Simulation summary

Calculations on Zr2TiNi4Sb4 in I-42m (at 600 K) with DFT (r2SCAN) yield a median heat-carrier MFP of 30 nm, a median group velocity of heat-carrying phonons of 2.8 km/s and a median relaxation time τ of the heat carriers of 9.5 ps.

Calculations on rhombohedral Sr₃YCoO₆ in R3̄c, #167 (300 K) with r2SCAN+U yield a median heat-carrier MFP of 33 nm, a median group velocity of heat-carrying phonons of 3.3 km/s and a median relaxation time τ of the heat carriers of 8.1 ps.

Calculations on TmBi2O4Cl in P4/mmm (at 600 K) with DFT (r2SCAN) yield a median heat-carrier MFP of 10 nm, a median group velocity of heat-carrying phonons of 2.3 km/s and a median relaxation time τ of the heat carriers of 4.9 ps.

Calculations on orthorhombic K₃P₁₁ in Pbcn, #60 (300 K) with r2SCAN+rVV10 yield a median heat-carrier MFP of 18 nm, a median group velocity of heat-carrying phonons of 1.6 km/s and a median relaxation time τ of the heat carriers of 10 ps.

With DFT (r2SCAN), we obtain for monoclinic AgRu(PO₄)₂ in C2/m, #12 (300 K) a median heat-carrier MFP of 5.8 nm, a median group velocity of heat-carrying phonons of 2.6 km/s and a median relaxation time τ of the heat carriers of 2.1 ps.

With r2SCAN+U, we obtain for orthorhombic Ba₄CoNbO₈ in Cmmm, #65 (600 K) a median heat-carrier MFP of 23 nm, a median group velocity of heat-carrying phonons of 2.5 km/s and a median relaxation time τ of the heat carriers of 7.7 ps.

Calculations on post-perovskite CaPtO₃ (600 K) with DFT (r2SCAN) yield a median heat-carrier MFP of 20 nm, a median group velocity of heat-carrying phonons of 3.1 km/s and a median relaxation time τ of the heat carriers of 5.9 ps.

With r2SCAN+rVV10, we obtain for tetragonal ThOTe in P4/nmm, #129 (600 K) a median heat-carrier MFP of 7.1 nm, a median group velocity of heat-carrying phonons of 2.1 km/s and a median relaxation time τ of the heat carriers of 4.6 ps.

Calculations on monoclinic CuCr(PO₄)₂ in P2₁/m, #11 (600 K) with r2SCAN+U yield a median heat-carrier MFP of 20 nm, a median group velocity of heat-carrying phonons of 3.6 km/s and a median relaxation time τ of the heat carriers of 5.7 ps.

With DFT (r2SCAN), we obtain for TiRhBi in F-43m (at 300 K) a median heat-carrier MFP of 84 nm, a median group velocity of heat-carrying phonons of 2.1 km/s and a median relaxation time τ of the heat carriers of 36 ps.

Calculations on orthorhombic Al₅Sb₃Te₃ in Pmm2, #25 (300 K) with r2SCAN+rVV10 yield a median heat-carrier MFP of 52 nm, a median group velocity of heat-carrying phonons of 1.7 km/s and a median relaxation time τ of the heat carriers of 32 ps.

Calculations on monoclinic MgAlO(PO₄) in P2₁/c, #14 (300 K) with DFT (r2SCAN) yield a median heat-carrier MFP of 72 nm, a median group velocity of heat-carrying phonons of 3.8 km/s and a median relaxation time τ of the heat carriers of 16 ps.

With DFT (r2SCAN), we obtain for X2-Sc2SiO5 in C2/c (at 600 K) a median heat-carrier MFP of 8.7 nm, a median group velocity of heat-carrying phonons of 4.0 km/s and a median relaxation time τ of the heat carriers of 2.2 ps.

With DFT (r2SCAN), we obtain for SnGeMoO6 in P42nm (at 600 K) a median heat-carrier MFP of 12 nm, a median group velocity of heat-carrying phonons of 3.6 km/s and a median relaxation time τ of the heat carriers of 2.9 ps.

With r2SCAN+U, we obtain for monoclinic Y₂MnCrO₆ in P2₁/c, #14 (300 K) a median heat-carrier MFP of 44 nm, a median group velocity of heat-carrying phonons of 3.6 km/s and a median relaxation time τ of the heat carriers of 12 ps.

With DFT (r2SCAN), we obtain for rhombohedral MgZrO₃ in R3c, #161 (600 K) a median heat-carrier MFP of 20 nm, a median group velocity of heat-carrying phonons of 4.0 km/s and a median relaxation time τ of the heat carriers of 4.7 ps.

Calculations on rhombohedral GaAlO₃ in R32, #155 (300 K) with DFT (r2SCAN) yield a median heat-carrier MFP of 64 nm, a median group velocity of heat-carrying phonons of 4.7 km/s and a median relaxation time τ of the heat carriers of 13 ps.

With r2SCAN+U, we obtain for CaMn(SeO4)2 in I-4m2 (at 300 K) a median heat-carrier MFP of 3.8 nm, a median group velocity of heat-carrying phonons of 2.3 km/s and a median relaxation time τ of the heat carriers of 1.4 ps.

With DFT (r2SCAN), we obtain for beta-Ca₂SiO₄ (600 K) a median heat-carrier MFP of 5.1 nm, a median group velocity of heat-carrying phonons of 3.6 km/s and a median relaxation time τ of the heat carriers of 1.2 ps.

With DFT (r2SCAN), we obtain for orthorhombic InVO₄ in Pnc2, #30 (600 K) a median heat-carrier MFP of 8.8 nm, a median group velocity of heat-carrying phonons of 3.1 km/s and a median relaxation time τ of the heat carriers of 2.6 ps.

Calculations on BaBe(PO4)F in Cc (at 300 K) with DFT (r2SCAN) yield a median heat-carrier MFP of 8.6 nm, a median group velocity of heat-carrying phonons of 2.2 km/s and a median relaxation time τ of the heat carriers of 4.4 ps.

With DFT (r2SCAN), we obtain for monoclinic La₂Mo₃O₁₂ in C2/c, #15 (600 K) a median heat-carrier MFP of 4.5 nm, a median group velocity of heat-carrying phonons of 2.0 km/s and a median relaxation time τ of the heat carriers of 2.2 ps.

Calculations on SrCaCoF7 in Pnma (at 300 K) with r2SCAN+U yield a median heat-carrier MFP of 1.7 nm, a median group velocity of heat-carrying phonons of 1.8 km/s and a median relaxation time τ of the heat carriers of 0.88 ps.

With DFT (r2SCAN), we obtain for tetragonal IrTaO₄ in I4₁md, #109 (600 K) a median heat-carrier MFP of 36 nm, a median group velocity of heat-carrying phonons of 2.8 km/s and a median relaxation time τ of the heat carriers of 8.4 ps.

With r2SCAN+rVV10, we obtain for rhombohedral ThHTeI in R3m, #160 (600 K) a median heat-carrier MFP of 31 nm, a median group velocity of heat-carrying phonons of 2.0 km/s and a median relaxation time τ of the heat carriers of 13 ps.

Calculations on VRhAs in Pnma (at 300 K) with DFT (r2SCAN) yield a median heat-carrier MFP of 35 nm, a median group velocity of heat-carrying phonons of 2.9 km/s and a median relaxation time τ of the heat carriers of 11 ps.

With DFT (r2SCAN), we obtain for CuF3 in R-3c (at 600 K) a median heat-carrier MFP of 11 nm, a median group velocity of heat-carrying phonons of 3.2 km/s and a median relaxation time τ of the heat carriers of 3.3 ps.

Calculations on tetragonal SrCaF₄ in P4/mmm, #123 (600 K) with DFT (r2SCAN) yield a median heat-carrier MFP of 6.3 nm, a median group velocity of heat-carrying phonons of 3.0 km/s and a median relaxation time τ of the heat carriers of 1.9 ps.

With r2SCAN+rVV10, we obtain for monoclinic Cs₃LaY₂S₆ in C2/m, #12 (600 K) a median heat-carrier MFP of 13 nm, a median group velocity of heat-carrying phonons of 2.2 km/s and a median relaxation time τ of the heat carriers of 6.0 ps.

With r2SCAN+rVV10, we obtain for NiPS3 in C2/m (at 600 K) a median heat-carrier MFP of 28 nm, a median group velocity of heat-carrying phonons of 3.6 km/s and a median relaxation time τ of the heat carriers of 7.6 ps.

With DFT (r2SCAN), we obtain for rhombohedral LaSb₅O₁₂ in R3̄m, #166 (600 K) a median heat-carrier MFP of 19 nm, a median group velocity of heat-carrying phonons of 2.7 km/s and a median relaxation time τ of the heat carriers of 7.3 ps.

With r2SCAN+rVV10, we obtain for monoclinic PSe in C2/m, #12 (600 K) a median heat-carrier MFP of 9.0 nm, a median group velocity of heat-carrying phonons of 2.3 km/s and a median relaxation time τ of the heat carriers of 3.3 ps.